Calculated properties

At the HSE06 level, an In atom (bonded to 6 O at 2.14 to 2.24 Å; 2.8 Å into the amorphous In3GaZn2O8 from the interface) in a stack of amorphous In3GaZn2O8 capped with amorphous Al2O3 (remark: one small model of the interface) shows an indium partial atomic charge (IAO scheme, ground state) of 1.28 e.
At the HSE06 level, an In atom (bonded to 3 O at 2.14 to 2.25 Å and 2 As at 2.66 to 2.91 Å; at the interface) in a stack of Al2O3 film on the In-terminated InAs(001) substrate (remark: one small model of the interface) shows an indium partial atomic charge (IAO scheme, ground state) of 0.91 e.